Calculated properties

HfO2 (hafnium oxide) (space group Pca21), N_{O}, charge +2, spin 1/2, on the O site with 3 Hf at a mean 2.10 Å, about C1 symmetry, nucleus: Hf with 7 O at 2.08 to 2.28 Å, 3.08 Å from the atom with the most spin by HSE06 (remark: the electron may be partly the host's own; the isotropic part lacks core polarization) -> smallest-magnitude principal value of the ¹⁷⁷Hf hyperfine tensor 19.1 MHz, ¹⁷⁷Hf HFC principal value Aii (second largest in magnitude) 19.2 MHz, ¹⁷⁷Hf HFC principal value Aii (greatest in magnitude) 26.4 MHz